When orthorhombic PtKRbS₂ (Imm2, No. 44) is calculated with r²SCAN+rVV10, the volume per atom is 24.8 A^3/atom.